Simulation summary

Compound  Space group  System  Method  Remark  Ionization potential (IP) [eV]
trigonal In₂GeSTe₂(112̄0) surface  P3m1  slab thickness = 4.1 Å  PBEsol  -  5.00
orthorhombic TaLaN₂O(010) surface  Pmc2₁  slab thickness = 11.3 Å  optB88-vdW  -  4.91
trigonal ordered In₀.₅Ga₀.₅Se₀.₅Te₀.₅  P3m1  isolated sheet, 3-layer  HSE06+D3  doubtful  5.79
monoclinic ZrHf₂S₄Se₂  C2  isolated sheet, 3-layer  rVV10  -  6.19